Simulation summary

Q: What does r2SCAN with HSE06 band edges give for a vacancy on the oxygen sublattice (V_{O}) in B10H4K4O19 in C2/c, #15 (8f site at (0.02, 0.21, 0.63), most favorable growth conditions for the defect) (remark: further charges may be stable)?
A: The formation energy with Fermi level at valence band top (charge +2) is -3.58 eV, the formation energy with Fermi level at valence band top (charge +1) is 1.06 eV and the formation energy with Fermi level at valence band top (charge 0) is 4.07 eV.

Task: estimate the r2SCAN with HSE06 band edges result for scandium-site zirconium (Zr_{Sc}) in FO3ScTe in Pnna, #52 (direct coordinates 0.25 0 0.18, Wyckoff symbol 4c).
Answer: transition level above valence band (+1/0) 3.27 eV and transition level below conduction band (+1/0) 1.33 eV